Q: What does RPBE//r2SCAN+rVV10 give for the removal of one surface atom as Ru(g) on initially clean Ru(0001) after adsorption of 7.9 Cl atoms per nm² (surface unit cell of 0.76 nm²) (remark: not checked against measurements; an upper bound)?
A: The ΔE_removal at the most favorable site found, with any ligands drawn from the surface is 6.86 eV.